Computed values

r2SCAN gives PbSi5C3Ge3 (P3m1) (+1.5% uniaxial strain along [1-100]) a density of electronic states g(E) within roughly 0.4 eV on either side of the Fermi level of 0.086 states/eV per atom.
PBEsol gives TaSi2C3 (P3m1) a density of electronic states g(E) within roughly 0.4 eV on either side of the Fermi level of 0.212 states/eV per atom.
PBE gives indium metal (In) (Cmme) (P = 1 GPa) a density of electronic states g(E) within roughly 0.4 eV on either side of the Fermi level of 0.470 states/eV per atom and a H − H(Pm-3m) of -112.3 meV/atom.
PBEsol predicts that Sn3WO8 (Pmmm) (remark: doubtful) has a density of electronic states g(E) within roughly 0.4 eV on either side of the Fermi level of 0.322 states/eV per atom.
RPBE predicts that BiMn2Cl (P4mm) (remark: doubtful) has a density of electronic states g(E) within roughly 0.4 eV on either side of the Fermi level of 0.611 states/eV per atom.
PBE predicts that Ti8Si5Ge3 (C2/m) (-3% biaxial strain parallel to (100), zero out-of-plane strain) (remark: doubtful: the average over energy may be far from the value at the Fermi level itself, and can even change the other way) has a density of electronic states g(E) within roughly 0.4 eV on either side of the Fermi level of 0.531 states/eV per atom.
PBE predicts that VNbO4 (Pmma) (+1.5% uniaxial strain along [010]) has a density of electronic states g(E) within roughly 0.4 eV on either side of the Fermi level of 0.414 states/eV per atom, a near-E_F spin polarization of 51.69 %, a maximum atom-resolved spin moment of 1.073 Bohr magnetons, an elastic strain energy of 2.215 meV/atom and a uniaxial stress (+ tensile, − compressive) of 2.558 GPa.
r2SCAN+SOC gives Ti2WNbO8 (Cm) a density of electronic states g(E) within roughly 0.4 eV on either side of the Fermi level of 0.147 states/eV per atom.
r2SCAN+D3(BJ) gives Al2ScB3N6 (P-6m2) (with the lattice vectors of GaAl2B3N6) a density of electronic states g(E) within roughly 0.4 eV on either side of the Fermi level of 0.126 states/eV per atom.
r2SCAN+rVV10 predicts that SrLaCuO4 (Cmmm) (-2.4% biaxial strain in the (001) plane) has a density of electronic states g(E) within roughly 0.4 eV on either side of the Fermi level of 0.241 states/eV per atom.
r2SCAN predicts that cementite-type tricobalt carbide has a density of electronic states g(E) within roughly 0.4 eV on either side of the Fermi level of 0.864 states/eV per atom, a near-E_F spin polarization of -60.60 % and a maximum atom-resolved spin moment of 1.368 Bohr magnetons.
LDA predicts that CdZnPBr (Cm) (on the lattice of FeZnPBr) has a density of electronic states g(E) within roughly 0.4 eV on either side of the Fermi level of 0.162 states/eV per atom.
optB88-vdW predicts that WIn8SSe6 (P3m1) has a density of electronic states g(E) within roughly 0.4 eV on either side of the Fermi level of 0.270 states/eV per atom.
PBEsol predicts that V2MoNbO8 (Pmmm) has a density of electronic states g(E) within roughly 0.4 eV on either side of the Fermi level of 0.543 states/eV per atom, a near-E_F spin polarization of 54.45 % and a maximum atom-resolved spin moment of 1.525 Bohr magnetons.
PBE gives Ti2NbSr3O9 (P4/mmm) (remark: doubtful) a density of electronic states g(E) within roughly 0.4 eV on either side of the Fermi level of 0.184 states/eV per atom.
r2SCAN gives η-Fe5Si3 (-2.4% equibiaxial strain in (0001)) a density of electronic states g(E) within roughly 0.4 eV on either side of the Fermi level of 0.634 states/eV per atom, a near-E_F spin polarization of -51.60 % and a maximum atom-resolved spin moment of 2.106 Bohr magnetons. When unstrained Fe5Si3 (Mn5Si3 type, P63/mcm) is measured, the ordered moment is 1.55 μB (for Fe, other of two inequivalent Fe sites).
PBE gives ReO3-type titanous fluoride a density of electronic states g(E) within roughly 0.4 eV on either side of the Fermi level of 0.544 states/eV per atom, a near-E_F spin polarization of 96.42 % and a maximum atom-resolved spin moment of 0.918 Bohr magnetons.
PBE predicts that Ti6ZrN7 (R-3m) has a density of electronic states g(E) within roughly 0.4 eV on either side of the Fermi level of 0.419 states/eV per atom.
r2SCAN gives Pb3Ba (R-3m) a density of electronic states g(E) within roughly 0.4 eV on either side of the Fermi level of 0.478 states/eV per atom.
r2SCAN gives Ga2Pt2TaSc (Pmc21) a density of electronic states g(E) within roughly 0.4 eV on either side of the Fermi level of 0.591 states/eV per atom.
PBEsol gives TiZr2TaO8 (C2/m) (remark: doubtful) a density of electronic states g(E) within roughly 0.4 eV on either side of the Fermi level of 0.301 states/eV per atom and a near-E_F spin polarization of 62.22 %.
PBE gives Al9Pt2Ca (P6/mmm) (+2% equibiaxial strain in (0001)) a density of electronic states g(E) within roughly 0.4 eV on either side of the Fermi level of 0.375 states/eV per atom, an elastic strain energy of 8.411 meV/atom and a mean in-plane stress (negative in compression) of 2.980 GPa.
PBEsol gives WTa3C4 (C2/c) (uniaxial [100] strain of -0.8%) a density of electronic states g(E) within roughly 0.4 eV on either side of the Fermi level of 0.313 states/eV per atom.
LDA predicts that Ni5Pd4Fe2Mn (Pmm2) (-2% equibiaxial strain in (001)) has a density of electronic states g(E) within roughly 0.4 eV on either side of the Fermi level of 0.999 states/eV per atom, a near-E_F spin polarization of -33.04 % and a maximum atom-resolved spin moment of 3.310 Bohr magnetons.
PBEsol gives Co3Al (P-6m2) (P = 20 GPa) a density of electronic states g(E) within roughly 0.4 eV on either side of the Fermi level of 0.814 states/eV per atom and a maximum atom-resolved spin moment of 1.521 Bohr magnetons.
r2SCAN+rVV10 predicts that Hf2TaC3 (C2/m) (C2/m order with 44% unlike pairs) has a density of electronic states g(E) within roughly 0.4 eV on either side of the Fermi level of 0.205 states/eV per atom.
PBEsol gives InVLu (Fmm2) (-0.75% equibiaxial strain in (010)) a density of electronic states g(E) within roughly 0.4 eV on either side of the Fermi level of 0.701 states/eV per atom, a maximum atom-resolved spin moment of 2.050 Bohr magnetons, an elastic strain energy of 1.172 meV/atom and a mean in-plane stress (negative in compression) of -1.309 GPa.
PBEsol gives Pb3Be3S2Se4 (P4mm) a density of electronic states g(E) within roughly 0.4 eV on either side of the Fermi level of 0.107 states/eV per atom.
PBE predicts that Pd9PtFe2 (P4/mmm) (with the lattice vectors of Fe2PtNi9) has a density of electronic states g(E) within roughly 0.4 eV on either side of the Fermi level of 0.921 states/eV per atom, a near-E_F spin polarization of -17.31 % and a maximum atom-resolved spin moment of 2.906 Bohr magnetons.
PBEsol predicts that Ga4CuAu (Pmn21) (remark: doubtful: the average over energy may be far from the value at the Fermi level itself, and can even change the other way) has a density of electronic states g(E) within roughly 0.4 eV on either side of the Fermi level of 0.298 states/eV per atom.
r2SCAN+D3(BJ) predicts that TaZrHf2Se8 (P2/m) (uniaxial [010] strain of -0.5%) (remark: doubtful) has a density of electronic states g(E) within roughly 0.4 eV on either side of the Fermi level of 0.239 states/eV per atom.
GFN1-xTB (tight binding) gives SnW3S6Se2 (Pm) a density of electronic states g(E) within roughly 0.4 eV on either side of the Fermi level of 0.145 states/eV per atom.